[PBE+D3] In2GaNSb2 [I-4m2, no. 119], (100) surface plane, 4.1 Å thin film (remark: doubtful: it includes the strain energy of another functional's geometry): surface energy σ = 0.47 J m⁻²
[DFT-PBE] PtNiSi2 [Pmn2_1, no. 31], (100) surface plane, 7.0 Å thin film: surface energy σ = 1.57 J m⁻²
[PBE+D3(BJ)] hexagonal CdTe, (11-20) surface plane, 4.7 Å thin film (remark: doubtful: it includes the strain energy of another functional's geometry): surface energy σ = 0.30 J m⁻²
[DFT-PBEsol] TiPtSi2 [Pmn2_1, no. 31], (100) surface plane, 8.1 Å thin film (remark: doubtful: it includes the strain energy of another functional's geometry): surface energy σ = 1.32 J m⁻²
[DFT-PBEsol] Mo2CoNi [Pmmm], (110) surface, 6.5 Å film (remark: doubtful: it includes the strain energy of another functional's geometry): surface energy σ = 2.84 J m⁻²
[DFT-PBEsol] GdNiSi [P4/nmm, no. 129], (100) surface plane, 4.0 Å thin film: surface energy σ = 1.51 J m⁻²
[DFT (LDA)] LiMg2Sn [Cm, no. 8], (010) surface plane, 5.0 Å thin film: surface energy σ = 0.67 J m⁻²
[SevenNet-l3i5 (machine-learned potential)] C14 Laves phase NbFe2 [P6_3/mmc, no. 194], (10-10) surface plane, 8.1 Å thin film: surface energy σ = 1.84 J m⁻²
[DFT-PBEsol] Al2AsSb [P3m1], (11-20) surface, 12.5 Å film: surface energy σ = 0.57 J m⁻²
[DFT-PBEsol] polar orthorhombic ZrO2, (100) surface plane, 5.3 Å thin film (remark: doubtful: the cells may differ in a second way, such as a distortion that only some of them made, so their differences needn't come from the stated change): surface energy σ = 1.29 J m⁻²; vs observed: ZrO2 (phase not stated): mean surface energy = 0.6 J/m²
[PET-OMAD-S (machine-learned potential)] w-BN [P63mc], (10-10) surface, 6.6 Å film: surface energy σ = 0.29 J m⁻²
[EAM (force field)] W3Mo2 [I4/mmm], (110) surface, 8.9 Å film: surface energy σ = 2.41 J m⁻²
[DFT-PBEsol] beta-CuGaO2, (100) surface plane, 10.7 Å thin film: surface energy σ = 0.79 J m⁻²
[MACE-MPA-0+D3(BJ) (machine-learned potential)] M-YTaO4 [C2/c], (010) surface, 5.5 Å film: surface energy σ = 1.46 J m⁻²
[DFT-PBEsol] ordered ZnSe0.5Te0.5 [R3m, no. 160], (11-20) surface plane, 8.3 Å thin film: surface energy σ = 0.31 J m⁻²
[PET-MAD-S 1.6 (machine-learned potential)] TiMoSi2 [Pmn2_1, no. 31], (100) surface plane, 5.9 Å thin film: surface energy σ = 1.94 J m⁻²